Computed values

r2SCAN predicts that Ba3Si2N4 (No. 74) has a mean Bader basin volume (Ba) of 32.0 Å³, a mean Bader basin volume (Si) of 3.3 Å³ and a mean Bader basin volume (N) of 17.4 Å³.
r2SCAN+rVV10 gives HgClO4H (No. 57) an electron effective mass of 1.10 m_e.